First-principles data

[DFT-LDA] orthorhombic AuAg12In3 (Pmmm, No. 47): density of states within about 0.4 eV of the Fermi level = 0.299 states/eV per atom
[r2SCAN meta-GGA] orthorhombic Nb2MoN3 (Cmcm, No. 63), neutral C interstitial, 36-atom cell: density of states within about 0.4 eV of the Fermi level = 0.288 states/eV per atom
[MS2] rhombohedral MoSn3S8 (R-3m, No. 166), Br incorporated on the S sublattice (next to 3 Sn), 12.5% Br: density of states within about 0.4 eV of the Fermi level = 0.334 states/eV per atom
[GGA-PBEsol] Ta2NbWC4 (P3m1), Bi substituting for Ta (site 2 of 2), 1 in 8: density of states within about 0.4 eV of the Fermi level = 0.273 states/eV per atom
[GGA-PBEsol] TaWN2 (Pmm2), neutral Ta-on-W antisite, 32-atom cell: density of states within about 0.4 eV of the Fermi level = 0.358 states/eV per atom
[GGA-PBEsol] SnSi3CGe3 (Pmm2): density of states within about 0.4 eV of the Fermi level = 0.187 states/eV per atom
[GGA-PBE] tetragonal Zr2Ir (I4/mcm, No. 140), Hf incorporated on the Zr sublattice, 1 in 16: density of states within about 0.4 eV of the Fermi level = 1.095 states/eV per atom
[r2SCAN+rVV10] tetragonal Nb5SbO6 (I4/mmm, No. 139): density of states within about 0.4 eV of the Fermi level = 0.334 states/eV per atom
[DFT-LDA] Zr2CS MAX phase: density of states within about 0.4 eV of the Fermi level = 0.198 states/eV per atom
[AM05] CoPt2NiSi4 (Pm), neutral Co-on-Pt antisite (next to 2 Co, 2 Pt and 6 Si), 32-atom cell: density of states within about 0.4 eV of the Fermi level = 0.284 states/eV per atom
[GGA-PBE] fcc Ni, substitutional Zn, 1 in 27: density of states within about 0.4 eV of the Fermi level = 1.486 states/eV per atom, spin polarisation near the Fermi level = -65.81 %, net spin moment of the cell = 15.94 μB, largest spin moment on one atom = 0.700 μB
[r2SCAN meta-GGA] Hf8N5 (P-4m2), neutral Hf vacancy (site 2 of 4), 26-atom cell: density of states within about 0.4 eV of the Fermi level = 0.407 states/eV per atom
[GGA-PBE] HfNbN2 (P-6m2): density of states within about 0.4 eV of the Fermi level = 0.347 states/eV per atom
[PBE+D3(BJ)] NbWSSe3 (P3m1), As substituting for Se (site 1 of 3), 1 in 12: density of states within about 0.4 eV of the Fermi level = 0.441 states/eV per atom
[GGA-PBE] cubic ordered IrAl0.25Ga0.75 (Im-3m, No. 229) (remark: doubtful): density of states within about 0.4 eV of the Fermi level = 0.338 states/eV per atom
[AM05] Ga2NP (P3m1), Al substituting for Ga (next to 1 N), 1 in 18 (remark: doubtful): density of states within about 0.4 eV of the Fermi level = 0.068 states/eV per atom
[optB88-vdW] rhombohedral WSiC2 (R3m, No. 160): density of states within about 0.4 eV of the Fermi level = 0.404 states/eV per atom
[GGA-PBE] trigonal TaNbC (P3m1, No. 156), neutral Ta-site vacancy, 27-atom cell: density of states within about 0.4 eV of the Fermi level = 0.473 states/eV per atom
[DFT-LDA] Pb3C2Ge (P3m1), B substituting for C (site 2 of 2), 12.5% B: density of states within about 0.4 eV of the Fermi level = 0.135 states/eV per atom
[r2SCAN meta-GGA] monoclinic ScTaPb2Ge2 (C2, No. 5): density of states within about 0.4 eV of the Fermi level = 0.433 states/eV per atom
[LAK] cubic HfTa3C4 (Pm-3m, No. 221), neutral Ta-site vacancy, 32-atom cell (remark: doubtful): density of states within about 0.4 eV of the Fermi level = 0.217 states/eV per atom
[r2SCAN meta-GGA] HfZr2N3 (P-3m1), Nb substituting for Hf, 1 in 4: density of states within about 0.4 eV of the Fermi level = 0.308 states/eV per atom
[GGA-PBE] rhombohedral FePd (R-3m, No. 166), Ag incorporated on the Pd sublattice, 12.5% Ag: density of states within about 0.4 eV of the Fermi level = 0.943 states/eV per atom, spin polarisation near the Fermi level = -67.43 %, net spin moment of the cell = 25.19 μB, largest spin moment on one atom = 2.952 μB
[GGA-PBEsol] Ni2CuAl3 (P4mm), neutral Ni-on-Cu antisite, 24-atom cell: density of states within about 0.4 eV of the Fermi level = 0.370 states/eV per atom
[r2SCAN meta-GGA] orthorhombic Cr3C2: density of states within about 0.4 eV of the Fermi level = 0.675 states/eV per atom
[SCAN] cubic Li2PdAl (F-43m, No. 216), Hg incorporated on the Al sublattice, 1 in 8: density of states within about 0.4 eV of the Fermi level = 0.363 states/eV per atom
[DFT-LDA] Li3Ag (Fm-3m): density of states within about 0.4 eV of the Fermi level = 0.363 states/eV per atom
[r2SCAN meta-GGA] CoWP (Pnma), Mn substituting for Co, 1 in 8: density of states within about 0.4 eV of the Fermi level = 0.611 states/eV per atom
[revPBE+D3(BJ)] HgSiCSe, sheet, under +1.5% of biaxial strain in its plane: density of states within about 0.4 eV of the Fermi level = 0.352 states/eV per atom
[r2SCAN meta-GGA] ferrite (Fe), substitutional Mo, 1 in 32 (remark: doubtful): density of states within about 0.4 eV of the Fermi level = 0.731 states/eV per atom, spin polarisation near the Fermi level = -46.51 %, net spin moment of the cell = 77.97 μB, largest spin moment on one atom = 2.696 μB
[DFT-LDA] hexagonal RuNiAl6 (P-6m2, No. 187), Mn incorporated on the Ru sublattice, 1 in 4: density of states within about 0.4 eV of the Fermi level = 0.317 states/eV per atom
[PBE+D3(BJ)] SnSi4C3Ge2 (Cm), Al substituting for Si (site 4 of 4), 1 in 12: density of states within about 0.4 eV of the Fermi level = 0.174 states/eV per atom